Relaxed structures from a DFT study of Au on Si's site next to interstitial Cr in Si (Fd-3m)

They can include metastable forms and reference structures, such as a clean host or a free molecule. Learned potentials proposed many of the starting structures, and made any amorphous part.

A periodic cell (AuCrSi255, net moment 3 μB), relaxed in r2SCAN:
257
Lattice="-10.8885 10.8885 10.8885 10.8885 -10.8885 10.8885 10.8885 10.8885 -10.8885" pbc="T T T"
Si 8.175 10.88 -8.173
Si 10.84 8.126 -8.118
Si 9.482 6.797 -6.761
Si 6.806 9.528 -6.804
Si 12.244 9.508 -6.821
Si 9.527 12.243 -6.806
Si 10.895 10.88 -5.453
Si 5.441 5.447 -5.44
Si 10.879 5.435 -5.433
Si 8.138 8.165 -5.416
Si 13.606 8.162 -5.449
Si 5.444 10.889 -5.444
Si 8.166 13.605 -5.444
Si 9.523 4.079 -4.072
Si 6.786 6.808 -4.064
Si 12.246 6.802 -4.084
Si 4.08 9.53 -4.082
Si 9.526 9.528 -4.085
Si 6.802 12.25 -4.08
Si 4.077 14.976 -4.072
Si 10.891 2.718 -2.719
Si 16.333 2.723 -2.722
Si 2.718 5.447 -2.719
Si 8.162 5.447 -2.719
Si 13.61 5.443 -2.724
Si 5.432 8.17 -2.71
Si 10.887 8.166 -2.724
Si 2.721 10.892 -2.72
Si 8.166 10.889 -2.722
Si 5.44 13.613 -2.719
Si 2.726 16.352 -2.706
Si 4.083 1.376 -1.362
Si 9.534 1.36 -1.358
Si 14.974 1.36 -1.359
Si 1.361 4.083 -1.361
Si 6.803 4.09 -1.358
Si 12.252 4.083 -1.36
Si 4.077 6.807 -1.355
Si 9.527 6.808 -1.36
Si 1.359 9.53 -1.361
Si 6.803 9.53 -1.359
Si 4.078 12.254 -1.356
Si 6.794 14.976 -1.355
Si 1.355 14.988 -1.342
Si 10.891 -0.003 0.004
Si 16.335 -0.002 0
Si 2.711 2.716 0.01
Si 13.611 2.721 0.001
Si 8.205 2.761 -0.009
Si -0.001 5.443 0.001
Si 5.441 5.447 0.004
Si 16.332 5.443 -0.001
Si 10.901 5.457 -0.002
Si 2.721 8.169 0.001
Si 8.165 8.168 0.001
Si -0.002 10.891 0
Si 5.442 10.892 0
Si 10.887 10.888 -0.001
Si 2.718 13.615 0.004
Si 5.527 0.083 0.079
Au 2.586 18.92 0.135
Si 4.119 -1.325 1.328
Si 9.526 -1.361 1.361
Si 14.973 -1.361 1.363
Si 1.355 1.353 1.367
Si 6.883 1.439 1.397
Si 12.251 1.361 1.363
Si 17.699 1.355 1.361
Si -1.361 4.079 1.36
Si 4.082 4.083 1.361
Si 9.55 4.107 1.367
Si 14.973 4.082 1.362
Si 1.367 6.804 1.355
Si 6.805 6.807 1.363
Si 12.255 6.811 1.363
Si 4.082 9.53 1.363
Si 9.526 9.529 1.362
Si 1.357 12.251 1.364
Si 6.799 12.255 1.361
Si 4.064 14.988 1.367
Si -1.346 20.397 1.367
Si 1.245 17.579 1.476
Si 10.887 -2.723 2.723
Si 16.334 -2.722 2.724
Si 2.726 -0.016 2.703
Si 8.175 -0.006 2.735
Si 13.611 -0.001 2.724
Si -0.002 2.719 2.724
Si 5.438 2.731 2.735
Si 10.892 2.724 2.725
Si 16.334 2.716 2.719
Si 2.721 5.443 2.723
Si 8.167 5.448 2.725
Si 13.609 5.444 2.724
Si 0.012 8.168 2.709
Si 5.443 8.167 2.724
Si 10.887 8.166 2.724
Si 2.722 10.891 2.724
Si 8.16 10.89 2.719
Si -0.01 13.6 2.732
Si 5.435 13.62 2.716
Si -2.733 16.323 2.732
Si 2.681 16.284 2.771
Si 9.522 -4.082 4.083
Si 14.97 -4.08 4.083
Si 6.794 -1.367 4.079
Si 12.248 -1.359 4.084
Si 4.077 1.35 4.079
Si 9.532 1.364 4.091
Si 14.971 1.362 4.085
Si 1.362 4.079 4.083
Si 6.808 4.089 4.091
Si 12.25 4.084 4.088
Si 17.696 4.075 4.078
Si -1.338 6.8 4.06
Si 4.084 6.804 4.084
Si 9.527 6.807 4.088
Si 1.363 9.526 4.083
Si 6.806 9.528 4.085
Si -1.366 12.239 4.088
Si 4.083 12.251 4.085
Si 9.519 12.253 4.078
Si 1.352 14.927 4.128
Si 6.798 14.972 4.083
Si 4.064 17.689 4.067
Si 10.886 -5.44 5.443
Si 8.163 -2.72 5.442
Si 13.609 -2.721 5.445
Si 5.44 -0.003 5.442
Si 2.723 2.719 5.442
Si 13.612 2.724 5.447
Si 0.003 5.442 5.443
Si 10.886 5.443 5.448
Si 16.326 5.432 5.435
Si -2.684 8.176 5.406
Si 2.723 8.165 5.445
Si 8.168 8.168 5.447
Si -5.44 10.894 5.442
Si 0.002 10.885 5.448
Si 5.444 10.889 5.444
Si 10.875 10.883 5.435
Si -2.722 13.612 5.443
Si 8.16 13.611 5.444
Si 5.435 16.339 5.435
Si 10.892 0.002 5.45
Si 8.166 2.722 5.45
Si 5.445 5.448 5.45
Si 13.6 8.156 5.45
Si 2.72 13.583 5.472
Si -4.006 6.77 6.728
Si 9.519 -6.8 6.802
Si 14.968 -6.798 6.807
Si 6.799 -4.083 6.8
Si 12.247 -4.081 6.805
Si 4.078 -1.365 6.802
Si 9.525 -1.361 6.805
Si 1.36 1.355 6.8
Si 6.802 1.358 6.805
Si 12.249 1.366 6.811
Si -1.356 4.075 6.802
Si 4.083 4.081 6.805
Si 9.527 4.084 6.812
Si 1.362 6.803 6.805
Si 6.81 6.805 6.811
Si 12.243 6.8 6.814
Si -1.354 9.524 6.807
Si 4.085 9.525 6.807
Si 9.532 9.521 6.816
Si 1.363 12.231 6.824
Si 6.806 12.247 6.808
Si -4.081 12.252 6.803
Si 4.083 14.971 6.804
Si -5.361 8.088 8.083
Si 10.875 -8.157 8.173
Si 8.16 -5.44 8.165
Si 5.442 -2.722 8.163
Si 10.887 -2.721 8.167
Si 2.721 -0.002 8.163
Si 8.166 0 8.166
Si 0.003 2.716 8.165
Si 5.444 2.723 8.166
Si 10.895 2.732 8.176
Si -2.713 5.432 8.173
Si 2.723 5.443 8.167
Si 8.175 5.451 8.175
Si 0.002 8.163 8.169
Si 5.447 8.166 8.168
Si 10.908 8.171 8.183
Si -2.72 10.894 8.161
Si 2.725 10.877 8.178
Si 8.168 10.885 8.17
Si -5.44 13.613 8.161
Si 6.806 -6.807 9.528
Si 4.082 -4.085 9.525
Si 9.526 -4.084 9.526
Si 1.359 -1.361 9.525
Si 6.803 -1.363 9.525
Si -1.363 1.362 9.528
Si 4.08 1.36 9.525
Si 9.526 1.363 9.527
Si 1.359 4.082 9.526
Si 6.806 4.082 9.527
Si -6.769 6.839 9.491
Si -1.362 6.806 9.528
Si 4.085 6.804 9.528
Si 9.543 6.8 9.547
Cr -6.795 9.538 9.517
Si -4.069 9.528 9.527
Si 1.362 9.522 9.533
Si 6.809 9.523 9.532
Si 9.532 12.239 9.534
Si 8.168 -8.169 10.887
Si 2.721 -2.723 10.886
Si 8.165 -2.723 10.887
Si 5.432 -0.012 10.885
Si -2.726 2.724 10.887
Si 2.721 2.721 10.887
Si 8.138 2.694 10.89
Si -0.002 5.444 10.889
Si 5.446 5.443 10.889
Si 10.84 5.396 10.929
Si -5.461 5.464 10.884
Si -2.728 8.156 10.899
Si 2.725 8.166 10.889
Si 8.17 8.162 10.893
Si -10.869 10.872 10.884
Si 6.805 -4.085 12.248
Si 4.077 -1.367 12.248
Si 9.527 -1.362 12.247
Si 6.786 1.342 12.247
Si 1.358 1.361 12.248
Si -1.366 4.084 12.248
Si 4.082 4.083 12.247
Si 1.359 6.811 12.244
Si 9.482 4.039 12.258
Si -4.092 6.8 12.255
Si 6.806 6.802 12.253
Si 8.167 -5.447 13.607
Si 5.441 -2.725 13.608
Si 2.718 -0.003 13.608
Si 8.162 -0.003 13.608
Si -0.003 2.724 13.607
Si 5.441 2.718 13.608
Si -2.726 5.443 13.612
Si 2.724 5.457 13.598
Si -5.461 8.171 13.591
Si 1.355 4.107 14.948
Si 4.082 -4.083 14.972
Si 1.361 -1.361 14.972
Si 6.803 -1.364 14.965
Si 4.08 1.36 14.965
Si 6.794 4.079 14.976
Si 2.731 2.761 16.294
Si 1.325 1.439 17.616
Si 4.083 -1.36 17.679
Si 2.643 0.083 18.972
Si 1.394 -1.325 20.38

A periodic cell (AuCrSi255, charge -1, net moment 4 μB), relaxed in r2SCAN:
257
Lattice="-10.8885 10.8885 10.8885 10.8885 -10.8885 10.8885 10.8885 10.8885 -10.8885" pbc="T T T"
Si 9.529 9.527 -9.525
Si 10.893 8.167 -8.163
Si 8.165 10.885 -8.163
Si 9.528 6.816 -6.796
Si 9.526 12.233 -6.789
Si 10.89 5.448 -5.443
Si 8.162 8.171 -5.44
Si 10.893 10.88 -5.436
Si 8.165 13.607 -5.44
Si 9.527 4.087 -4.083
Si 6.798 6.808 -4.081
Si 12.255 6.81 -4.085
Si 9.526 9.526 -4.082
Si 6.799 12.247 -4.084
Si 4.104 14.996 -4.087
Si 5.441 2.725 -2.723
Si 10.888 2.725 -2.722
Si 8.162 5.447 -2.724
Si 13.614 5.449 -2.723
Si 5.432 8.17 -2.726
Si 10.891 8.171 -2.727
Si 8.162 10.884 -2.726
Si 5.437 13.609 -2.724
Si 2.721 16.333 -2.723
Si 9.528 1.364 -1.359
Si 1.374 4.071 -1.363
Si 6.802 4.084 -1.361
Si 12.252 4.09 -1.365
Si 4.071 6.809 -1.364
Si 9.525 6.816 -1.372
Si 6.798 9.526 -1.364
Si 4.065 12.24 -1.372
Si 9.528 12.24 -1.371
Si 6.802 14.966 -1.365
Si 0.004 -0.002 0.003
Si 5.45 0 0.005
Si 10.889 0.003 0.002
Si 2.733 2.715 0.004
Si 8.164 2.724 0.002
Si 13.614 2.726 -0.008
Si 19.058 2.714 0.002
Si 5.438 5.448 -0.004
Si 10.887 5.461 -0.017
Si 2.706 8.177 -0.013
Si 8.162 8.168 -0.003
Si 5.433 10.887 -0.008
Si 2.718 13.61 -0.006
Si 8.166 13.596 -0.015
Si 0.036 5.361 0.083
Si 9.529 4.108 1.336
Si 9.531 -1.36 1.366
Si 1.369 1.355 1.367
Si 6.818 1.352 1.371
Si 12.256 1.37 1.354
Si 17.696 1.357 1.36
Si -1.368 4.039 1.405
Si 4.091 4.079 1.365
Si 14.974 4.084 1.36
Si 1.374 6.807 1.373
Si 6.802 6.805 1.36
Si 12.252 6.809 1.354
Si -1.353 9.535 1.357
Si 4.076 9.523 1.357
Si 9.527 9.527 1.358
Si 6.801 12.242 1.351
Si 1.359 12.251 1.36
Si -1.366 14.993 1.379
Si 4.081 14.97 1.354
Si 1.356 17.694 1.354
Si 5.452 -2.716 2.718
Si 10.89 -2.714 2.736
Si 16.325 -2.72 2.724
Si 2.736 -0.002 2.727
Si 8.183 -0.001 2.74
Si 13.642 0.002 2.687
Si 0.007 2.695 2.749
Si 5.455 2.718 2.726
Si 16.338 2.723 2.721
Si 10.891 2.759 2.685
Si -2.719 5.442 2.731
Si 2.733 5.44 2.729
Si 8.165 5.443 2.72
Si 13.614 5.452 2.718
Si 0 8.166 2.722
Si 5.441 8.168 2.719
Si 10.888 8.167 2.72
Si 2.719 10.888 2.719
Si 8.165 10.889 2.718
Si -0.003 13.614 2.721
Si 5.441 13.602 2.713
Si -2.723 16.348 2.736
Si 2.714 16.331 2.712
Si 12.274 -1.319 4.047
Si 9.566 1.397 4.047
Si 14.954 -4.072 4.093
Si 1.37 -1.361 4.086
Si 6.833 -1.394 4.096
Si 17.687 -1.36 4.085
Si 4.105 1.351 4.093
Si 14.973 1.368 4.076
Si -4.081 4.085 4.087
Si 1.369 4.077 4.089
Si 6.818 4.073 4.093
Si 12.256 4.091 4.074
Si -1.356 6.805 4.086
Si 4.09 6.804 4.088
Si 9.528 6.803 4.08
Si -4.081 9.531 4.084
Si 1.361 9.527 4.083
Si 6.805 9.526 4.08
Si 12.237 9.527 4.094
Si 4.081 12.244 4.081
Si -1.363 12.252 4.082
Si -4.088 14.982 4.091
Si 1.358 14.971 4.082
Si 6.807 14.961 4.065
Si 4.073 17.698 4.063
Si 16.322 -5.436 5.446
Si 8.188 -2.777 5.431
Si 2.734 -2.72 5.448
Si 13.579 -2.705 5.441
Si 5.486 -0.004 5.448
Si 16.323 0.001 5.443
Si 10.963 0.083 5.361
Si 2.736 2.717 5.446
Si 8.183 2.704 5.445
Si 13.642 2.758 5.442
Si 0.004 5.441 5.446
Si 5.451 5.44 5.444
Si 10.889 5.442 5.441
Si -5.429 5.46 5.447
Si -2.716 8.171 5.445
Si 2.723 8.166 5.444
Si 8.166 8.165 5.441
Si -5.444 10.89 5.445
Si -0.007 10.884 5.442
Si 5.445 10.887 5.443
Si 10.882 10.891 5.448
Si -2.724 13.614 5.444
Si 2.703 13.591 5.441
Si 5.374 16.269 5.406
Si 6.755 -4.163 6.701
Au 9.582 -1.241 6.684
Si 14.964 -6.801 6.809
Si 12.208 -4.064 6.813
Si 4.111 -1.355 6.8
Si 14.955 -1.358 6.803
Si 6.833 1.348 6.838
Si 1.37 1.358 6.805
Si 12.274 1.398 6.763
Si -1.359 4.08 6.806
Si 4.085 4.087 6.81
Si 9.531 4.078 6.804
Si -4.073 6.815 6.807
Si 1.36 6.808 6.807
Si 6.808 6.803 6.805
Si 12.249 6.804 6.803
Si -6.804 9.528 6.806
Si -1.362 9.529 6.807
Si 4.084 9.527 6.805
Si 9.526 9.526 6.803
Si 1.349 12.239 6.806
Si 6.808 12.248 6.802
Si -4.083 12.253 6.806
Si 4.052 14.939 6.809
Si 13.579 0.004 8.149
Si 10.888 -8.166 8.167
Si 8.168 -5.455 8.162
Si 13.594 -5.43 8.156
Cr 8.156 -2.775 8.22
Si 5.464 -2.723 8.167
Si 10.832 -2.747 8.193
Si 2.734 -0.004 8.164
Si 8.189 0.013 8.221
Si 0.004 2.719 8.165
Si 5.452 2.725 8.16
Si 10.89 2.708 8.159
Si -2.721 5.443 8.167
Si 2.721 5.447 8.165
Si 8.169 5.441 8.163
Si -5.442 8.168 8.168
Si -0.001 8.168 8.168
Si 5.447 8.165 8.164
Si 10.887 8.165 8.164
Si -8.166 10.889 8.167
Si -2.722 10.892 8.168
Si 2.722 10.887 8.165
Si 8.172 10.888 8.162
Si 5.447 13.608 8.164
Si 6.81 -6.806 9.529
Si 4.101 -4.082 9.527
Si 1.366 -1.359 9.523
Si 12.209 -1.368 9.509
Si 4.073 1.381 9.523
Si 1.356 4.09 9.527
Si 6.805 4.087 9.53
Si 12.242 4.078 9.519
Si -6.807 6.805 9.524
Si -1.363 6.807 9.529
Si 4.081 6.808 9.528
Si 9.525 6.804 9.526
Si -4.081 9.528 9.53
Si 1.36 9.529 9.529
Si 6.816 9.526 9.518
Si 12.248 9.526 9.525
Si -6.798 12.245 9.529
Si 4.087 12.25 9.524
Si 9.627 -4.172 9.617
Si 6.755 -1.257 9.607
Si 9.509 1.386 9.551
Si 5.451 -5.447 10.891
Si 2.726 -2.721 10.884
Si 8.168 -2.718 10.899
Si 0.002 -0.001 10.885
Si 10.884 0.014 10.883
Si 2.714 2.732 10.891
Si 8.17 2.75 10.908
Si -5.444 5.445 10.884
Si -0.002 5.447 10.889
Si 5.444 5.449 10.888
Si 10.886 5.443 10.885
Si -8.167 8.168 10.885
Si -2.719 8.169 10.892
Si 2.722 8.167 10.888
Si 8.168 8.166 10.89
Si 5.46 10.886 10.872
Si 5.374 0.038 10.952
Si -1.365 4.065 12.228
Si -4.084 6.802 12.245
Si -6.804 9.523 12.245
Si 4.104 9.531 12.225
Si 6.81 -4.085 12.251
Si 4.052 -1.365 12.282
Si 1.358 1.362 12.25
Si 6.807 1.379 12.26
Si 4.081 4.09 12.251
Si 1.353 6.814 12.255
Si 6.802 6.809 12.255
Si 5.447 -2.72 13.614
Si 2.703 0.003 13.631
Si 8.165 0.001 13.609
Si -0.003 2.724 13.607
Si 5.44 2.731 13.619
Si -2.718 5.424 13.582
Si 2.718 5.45 13.611
Si -1.38 6.781 14.947
Si 4.087 -4.079 14.972
Si -1.363 1.363 14.969
Si 4.081 1.364 14.977
Si 1.359 4.085 14.971
Si 2.722 -2.721 16.334
Si -2.724 2.724 16.332
Si 2.719 2.725 16.333
Si -0.005 5.451 16.319
Si 1.361 1.362 17.694
Si -1.353 4.087 17.686
Si -1.356 1.358 20.416
